Calculated properties

When mercury on the magnesium site in rocksalt MgO (charge -1, spin 1/2, about Oh symmetry, nucleus: Mg with 6 O at 2.10 to 2.11 Å, 5.15 Å from the atom with the most spin, mean of 24 alike) is calculated with HSE06 hybrid DFT (remark: the isotropic part lacks core polarization), the principal value of A(²⁵Mg) with the lowest magnitude is -0.47 MHz, the ²⁵Mg HFC principal component Aii (middle in magnitude) is -0.48 MHz and the ²⁵Mg principal hyperfine coupling constant of largest magnitude is -0.57 MHz.